First-principles data

Calculations on N-site S next to Ga-site Fe in wurtzite gallium nitride (charge 0, spin 2, about Cs symmetry, nucleus: Ga with 4 N at 1.91 to 1.97 Å, 3.15 Å from the atom with the most spin, mean of 2 alike) with HSE (remark: the isotropic part lacks core polarization) yield a principal value of A(⁶⁹Ga) closest to zero of 13.2 MHz, a ⁶⁹Ga principal hyperfine coupling constant (second largest in magnitude) of 14.0 MHz and a gallium-69 hyperfine parameter along the principal axis of strongest coupling of 16.3 MHz.